Calculated properties

alpha-gallium nitride, Fᵢ–Fᵢ pair, charge -1, spin 1/2, about Cs symmetry, nucleus: Ga with 4 N at 1.92 to 1.95 Å, 4.02 Å from the atom with the most spin, mean of 2 alike | HSE06 hybrid DFT | quadrupole coupling eQVzz/h of ⁶⁹Ga -4.71 MHz | field-gradient asymmetry η 0.55 | net spin on the atom (in its Voronoi cell) 0.001 electrons | net p spin on the atom (in its PAW sphere) 0.001 electrons | net d spin on the atom (in its PAW sphere) 0.001 electrons
IGZO (P2/m, No. 10), Ga_{Zn}–N_{O} pair, Ga and Zn ordered in rows, charge +1, spin 1/2, on the O site with 2 Ga and 2 Zn at a mean 2.03 Å, about Cs symmetry, nucleus: Ga with 4 O at 1.87 to 2.17 Å and 1 N at 1.96 Å, 1.96 Å from the atom with the most spin, mean of 2 alike | DD-PBE0 on HSE06 geometries | quadrupole coupling eQVzz/h of ⁶⁹Ga 13.7 MHz | net spin on the atom (in its Voronoi cell) -0.008 electrons